Computed values

HSE06 hybrid DFT run on monoclinic C2H12Fe2N2O10P2 in P2_1/c finished: size of the largest magnetic moment inside any iron atomic sphere = 4.08 Bohr magnetons
HSE06 hybrid DFT run on monoclinic Cl7O5Os3Rb2 in C2/c finished: size of the largest magnetic moment inside any oxygen atomic sphere = 0.34 Bohr magnetons, size of the largest magnetic moment inside any osmium atomic sphere = 0.30 Bohr magnetons
HSE06 hybrid DFT run on cubic CoIn2O4 (cobalt indate) in Fd-3m finished: size of the largest magnetic moment inside any cobalt atomic sphere = 2.58 Bohr magnetons
HSE06 hybrid DFT run on monoclinic Br6CrIn in C2 finished: size of the largest magnetic moment inside any chromium atomic sphere = 2.92 Bohr magnetons